Formula	System	Functional	Net Bader charge on the adsorbate [e]	Work function change on adsorption [eV]	Highest harmonic wavenumber of the adsorbate [cm-1]
HI adsorbate on Si-terminated NbSi2(10-12) bearing 5.2 I atoms nm⁻²	simulation cell of 1.53 nm² in the surface plane	rev-vdW-DF2	0.00	-0.06	1518